crystal	system	method	remark	Hf Bader charge (core-hole state, incl. hole charge) [e]
hydroxylated (-111) face of monoclinic-phase HfO2 bearing 2.3 terminal and 2.3 bridging OH groups per square nanometer	surface Hf atom (bonded to 6 O, and to N of the adsorbate; 1.5 Å below the adsorbate-free surface's top heavy atom; one of 2 alike) beside intact adsorbed Al(NMe2)3, coverage 0.76 per nm²	r2SCAN on r2SCAN+rVV10 geometries	less sure, as electrons probably drifted into a level that the hole pulls down	2.75